First-principles data

When In2AlP2As (space group P3m1) (+0.8% biaxial strain in the (0001) plane) is calculated with r2SCAN, the calculated smallest direct gap is 1.045 eV.